Simulation summary

DFT (r2SCAN) predicts that Au3Ca2Zn5 (#115) has a plasma frequency of 5.82 eV, a rms Fermi velocity of 8.58 ×10⁵ m/s, a resistivity times mean free path of 13.3 ×10⁻¹⁶ Ω m², a lowest plasma frequency of 4.32 eV, a highest plasma frequency of 6.44 eV and a resistivity times mean free path along best axis of 10.9 ×10⁻¹⁶ Ω m².
DFT (r2SCAN) predicts that Ag5La6Pt (#65) has a plasma frequency of 3.80 eV, a rms Fermi velocity of 4.42 ×10⁵ m/s, a resistivity times mean free path of 15.9 ×10⁻¹⁶ Ω m², a lowest plasma frequency of 3.36 eV, a highest plasma frequency of 4.18 eV and a resistivity times mean free path along best axis of 13.1 ×10⁻¹⁶ Ω m².
DFT (r2SCAN) gives TiSn2 (Fddd) a plasma frequency of 3.25 eV, a rms Fermi velocity of 3.65 ×10⁵ m/s, a resistivity times mean free path of 18.9 ×10⁻¹⁶ Ω m², a lowest plasma frequency of 2.50 eV, a highest plasma frequency of 3.70 eV and a resistivity times mean free path along best axis of 14.1 ×10⁻¹⁶ Ω m².
DFT (r2SCAN) predicts that AlPt2Ti (#139) has a plasma frequency of 5.02 eV, a rms Fermi velocity of 4.48 ×10⁵ m/s, a resistivity times mean free path of 9.90 ×10⁻¹⁶ Ω m², a lowest plasma frequency of 2.64 eV, a highest plasma frequency of 5.86 eV and a resistivity times mean free path along best axis of 7.45 ×10⁻¹⁶ Ω m².
DFT (r2SCAN) gives AuPt4Si3Sr2 (#115) a plasma frequency of 4.42 eV, a rms Fermi velocity of 5.73 ×10⁵ m/s, a resistivity times mean free path of 15.2 ×10⁻¹⁶ Ω m², a lowest plasma frequency of 2.78 eV, a highest plasma frequency of 5.05 eV and a resistivity times mean free path along best axis of 11.8 ×10⁻¹⁶ Ω m².
DFT (r2SCAN) gives Hf6MnRu5 (Immm) a plasma frequency of 4.25 eV, a rms Fermi velocity of 7.35 ×10⁵ m/s, a resistivity times mean free path of 21.3 ×10⁻¹⁶ Ω m², a lowest plasma frequency of 4.18 eV, a highest plasma frequency of 4.33 eV and a resistivity times mean free path along best axis of 20.4 ×10⁻¹⁶ Ω m².
DFT (r2SCAN) gives IrTiZn (#63) a plasma frequency of 4.83 eV, a rms Fermi velocity of 6.06 ×10⁵ m/s, a resistivity times mean free path of 13.6 ×10⁻¹⁶ Ω m², a lowest plasma frequency of 3.12 eV, a highest plasma frequency of 6.09 eV and a resistivity times mean free path along best axis of 9.54 ×10⁻¹⁶ Ω m².
DFT (r2SCAN) gives Ca4Ag2ZnIn (R-3m) a plasma frequency of 4.50 eV, a rms Fermi velocity of 6.49 ×10⁵ m/s, a resistivity times mean free path of 17.3 ×10⁻¹⁶ Ω m², a lowest plasma frequency of 4.37 eV, a highest plasma frequency of 4.75 eV and a resistivity times mean free path along best axis of 16.4 ×10⁻¹⁶ Ω m².
DFT (r2SCAN) gives IrIn5 (Pmma) a plasma frequency of 4.72 eV, a rms Fermi velocity of 7.68 ×10⁵ m/s, a resistivity times mean free path of 17.8 ×10⁻¹⁶ Ω m², a lowest plasma frequency of 3.56 eV, a highest plasma frequency of 5.42 eV and a resistivity times mean free path along best axis of 13.7 ×10⁻¹⁶ Ω m².
DFT (r2SCAN) predicts that GeLaNi2 (#51) has a plasma frequency of 3.73 eV, a rms Fermi velocity of 3.46 ×10⁵ m/s, a resistivity times mean free path of 12.9 ×10⁻¹⁶ Ω m², a lowest plasma frequency of 3.11 eV, a highest plasma frequency of 4.18 eV and a resistivity times mean free path along best axis of 10.4 ×10⁻¹⁶ Ω m².
DFT (r2SCAN) predicts that Ca2InN (#63) has a plasma frequency of 2.77 eV, a rms Fermi velocity of 4.63 ×10⁵ m/s, a resistivity times mean free path of 33.3 ×10⁻¹⁶ Ω m², a lowest plasma frequency of 0.54 eV, a highest plasma frequency of 3.89 eV and a resistivity times mean free path along best axis of 17.2 ×10⁻¹⁶ Ω m².
DFT (r2SCAN) predicts that Pt2Sn2Sr (#11) has a plasma frequency of 4.23 eV, a rms Fermi velocity of 6.36 ×10⁵ m/s, a resistivity times mean free path of 18.3 ×10⁻¹⁶ Ω m², a lowest plasma frequency of 2.98 eV, a highest plasma frequency of 5.06 eV and a resistivity times mean free path along best axis of 12.8 ×10⁻¹⁶ Ω m².
DFT (r2SCAN) predicts that Ca2Ga4SnZn3 (#115) has a plasma frequency of 4.94 eV, a rms Fermi velocity of 9.86 ×10⁵ m/s, a resistivity times mean free path of 21.0 ×10⁻¹⁶ Ω m², a lowest plasma frequency of 2.17 eV, a highest plasma frequency of 5.85 eV and a resistivity times mean free path along best axis of 15.3 ×10⁻¹⁶ Ω m².
DFT (r2SCAN) gives Ba5Pt2Ge (I4/mcm) a plasma frequency of 1.64 eV, a rms Fermi velocity of 2.25 ×10⁵ m/s, a resistivity times mean free path of 45.3 ×10⁻¹⁶ Ω m², a lowest plasma frequency of 1.22 eV, a highest plasma frequency of 1.81 eV and a resistivity times mean free path along best axis of 37.1 ×10⁻¹⁶ Ω m².
DFT (r2SCAN) predicts that Ge4Ni3 (#12) has a plasma frequency of 4.60 eV, a rms Fermi velocity of 5.21 ×10⁵ m/s, a resistivity times mean free path of 13.4 ×10⁻¹⁶ Ω m², a lowest plasma frequency of 3.33 eV, a highest plasma frequency of 5.52 eV and a resistivity times mean free path along best axis of 9.72 ×10⁻¹⁶ Ω m².
DFT (r2SCAN) gives BaNiSi (#62) a plasma frequency of 1.84 eV, a rms Fermi velocity of 2.17 ×10⁵ m/s, a resistivity times mean free path of 35.8 ×10⁻¹⁶ Ω m², a lowest plasma frequency of 1.40 eV, a highest plasma frequency of 2.31 eV and a resistivity times mean free path along best axis of 26.5 ×10⁻¹⁶ Ω m².
DFT (r2SCAN) predicts that Al5Ga6Mg (#12) has a plasma frequency of 9.75 eV, a rms Fermi velocity of 13.1 ×10⁵ m/s, a resistivity times mean free path of 7.21 ×10⁻¹⁶ Ω m², a lowest plasma frequency of 9.41 eV, a highest plasma frequency of 10.26 eV and a resistivity times mean free path along best axis of 6.53 ×10⁻¹⁶ Ω m².
DFT (r2SCAN) predicts that ScMg2 (Cmcm) has a plasma frequency of 4.02 eV, a rms Fermi velocity of 4.27 ×10⁵ m/s, a resistivity times mean free path of 14.5 ×10⁻¹⁶ Ω m², a lowest plasma frequency of 3.88 eV, a highest plasma frequency of 4.15 eV and a resistivity times mean free path along best axis of 12.6 ×10⁻¹⁶ Ω m².
DFT (r2SCAN) predicts that DyPdSb (P63mc) has a plasma frequency of 1.13 eV, a rms Fermi velocity of 3.49 ×10⁵ m/s, a resistivity times mean free path of 192 ×10⁻¹⁶ Ω m², a lowest plasma frequency of 0.86 eV, a highest plasma frequency of 1.24 eV and a resistivity times mean free path along best axis of 184 ×10⁻¹⁶ Ω m².
DFT (r2SCAN) predicts that CoGa2Hf (#107) has a plasma frequency of 1.24 eV, a rms Fermi velocity of 1.52 ×10⁵ m/s, a resistivity times mean free path of 54.0 ×10⁻¹⁶ Ω m², a lowest plasma frequency of 0.92 eV, a highest plasma frequency of 1.37 eV and a resistivity times mean free path along best axis of 45.6 ×10⁻¹⁶ Ω m².
DFT (r2SCAN) gives Au5Zn3 (#65) a plasma frequency of 7.51 eV, a rms Fermi velocity of 11.7 ×10⁵ m/s, a resistivity times mean free path of 10.6 ×10⁻¹⁶ Ω m², a lowest plasma frequency of 7.08 eV, a highest plasma frequency of 8.07 eV and a resistivity times mean free path along best axis of 9.63 ×10⁻¹⁶ Ω m².
DFT (r2SCAN) gives SrTiNbIr2 (I-4m2) a plasma frequency of 2.89 eV, a rms Fermi velocity of 3.33 ×10⁵ m/s, a resistivity times mean free path of 20.3 ×10⁻¹⁶ Ω m², a lowest plasma frequency of 2.83 eV, a highest plasma frequency of 3.01 eV and a resistivity times mean free path along best axis of 17.4 ×10⁻¹⁶ Ω m².
r2SCAN+rVV10 gives La4Cu3Sb8 (I-42m) a plasma frequency of 4.44 eV, a rms Fermi velocity of 7.69 ×10⁵ m/s, a resistivity times mean free path of 21.5 ×10⁻¹⁶ Ω m², a lowest plasma frequency of 1.52 eV, a highest plasma frequency of 5.33 eV and a resistivity times mean free path along best axis of 15.3 ×10⁻¹⁶ Ω m².
r2SCAN+U predicts that Sr3Mn2O5Cl2 (I4/mmm) has a plasma frequency of 1.97 eV, a rms Fermi velocity of 3.53 ×10⁵ m/s, a resistivity times mean free path of 54.3 ×10⁻¹⁶ Ω m², a lowest plasma frequency of 0.10 eV, a highest plasma frequency of 2.41 eV and a resistivity times mean free path along best axis of 36.3 ×10⁻¹⁶ Ω m².
DFT (r2SCAN) gives CaGeRh2 (#194) a plasma frequency of 3.36 eV, a rms Fermi velocity of 3.82 ×10⁵ m/s, a resistivity times mean free path of 18.4 ×10⁻¹⁶ Ω m², a lowest plasma frequency of 2.26 eV, a highest plasma frequency of 4.87 eV and a resistivity times mean free path along best axis of 10.0 ×10⁻¹⁶ Ω m².
DFT (r2SCAN) predicts that LaNi2RhGa4 (R-3m) has a plasma frequency of 3.98 eV, a rms Fermi velocity of 5.04 ×10⁵ m/s, a resistivity times mean free path of 16.2 ×10⁻¹⁶ Ω m², a lowest plasma frequency of 2.66 eV, a highest plasma frequency of 4.50 eV and a resistivity times mean free path along best axis of 13.2 ×10⁻¹⁶ Ω m².
DFT (r2SCAN) gives Hf3Cu2 (I4/mmm) a plasma frequency of 3.74 eV, a rms Fermi velocity of 3.76 ×10⁵ m/s, a resistivity times mean free path of 14.4 ×10⁻¹⁶ Ω m², a lowest plasma frequency of 2.48 eV, a highest plasma frequency of 4.24 eV and a resistivity times mean free path along best axis of 11.2 ×10⁻¹⁶ Ω m².
DFT (r2SCAN) gives C3Ca4N2Ni3 (#12) a plasma frequency of 1.67 eV, a rms Fermi velocity of 1.98 ×10⁵ m/s, a resistivity times mean free path of 38.7 ×10⁻¹⁶ Ω m², a lowest plasma frequency of 1.03 eV, a highest plasma frequency of 2.41 eV and a resistivity times mean free path along best axis of 20.2 ×10⁻¹⁶ Ω m².
DFT (r2SCAN) predicts that AuMg3 (#165) has a plasma frequency of 5.23 eV, a rms Fermi velocity of 8.89 ×10⁵ m/s, a resistivity times mean free path of 17.1 ×10⁻¹⁶ Ω m², a lowest plasma frequency of 4.50 eV, a highest plasma frequency of 5.56 eV and a resistivity times mean free path along best axis of 15.7 ×10⁻¹⁶ Ω m².
r2SCAN+rVV10 gives GeTe3Yb (#162) a plasma frequency of 1.37 eV, a rms Fermi velocity of 1.59 ×10⁵ m/s, a resistivity times mean free path of 54.6 ×10⁻¹⁶ Ω m², a lowest plasma frequency of 1.18 eV, a highest plasma frequency of 1.45 eV and a resistivity times mean free path along best axis of 50.4 ×10⁻¹⁶ Ω m².
DFT (r2SCAN) gives Hf4In5Ir2 (#10) a plasma frequency of 3.64 eV, a rms Fermi velocity of 5.53 ×10⁵ m/s, a resistivity times mean free path of 21.8 ×10⁻¹⁶ Ω m², a lowest plasma frequency of 2.21 eV, a highest plasma frequency of 4.79 eV and a resistivity times mean free path along best axis of 13.0 ×10⁻¹⁶ Ω m².
DFT (r2SCAN) predicts that Ce2CmO6 (#164) has a plasma frequency of 1.16 eV, a rms Fermi velocity of 1.94 ×10⁵ m/s, a resistivity times mean free path of 76.7 ×10⁻¹⁶ Ω m², a lowest plasma frequency of 0.13 eV, a highest plasma frequency of 1.42 eV and a resistivity times mean free path along best axis of 51.5 ×10⁻¹⁶ Ω m².